According to RPBE on rescaled PBEsol geometries, the Mo impurity on the (0001) surface of Ru in P6₃/mmc (Mo adsorbed at a terrace hcp site, unreconstructed stepped (011̄9) surface with the A step (close-packed, square microfacet), 10.5 Å mean terrace width, A/B steps alternating, 1 Mo every 8.1 Å along the step direction) has a local magnetic moment on Mo of 0.0 μB. According to r2SCAN+rVV10 on rescaled PBEsol geometries, the Mo impurity on the (111) surface of Cu in Fm3̄m (Mo adatom attached to the close-packed B-type step (triangular microfacet) of unreconstructed vicinal (332), terrace width 11.7 Å, one Mo per 7.6 Å of step) (remark: relaxed with another moment than this method's; a lower electronic state may be missing) has a local magnetic moment on Mo of 3.2 μB. At the DFT (r2SCAN) level, substitutional Mo solute on the Ag site at a coherent (111) twin boundary in Ag in Fm3̄m shows a local magnetic moment on Mo in the site adjacent to the fault plane of 2.96 μB and a magnetic moment of the molybdenum atom at a site remote from the fault plane of 2.92 μB. According to DFT (r2SCAN), Mo on Zr's site in Zr in P63/mmc has a local magnetic moment on Mo of 0.0 μB, a relaxation volume of -9.7 Å3 and a d_min(Mo-Zr) of 2.91 angstrom.